DFT results

HfTi7N4 (Imm2), (010) surface, 10.4 Å film | r2SCAN+SOC | theoretical band-gap energy: 0.00 eV
Ti4Ru5Sn (P4/mmm) | HSE06 | theoretical band-gap energy: 0.00 eV
MgNaSb (P4/nmm) | PBEsol | theoretical band-gap energy: 1.01 eV
PtTiSi₂(100) surface (Pmn2₁), film thickness 10.0 Å | PBEsol | theoretical band-gap energy: 0.00 eV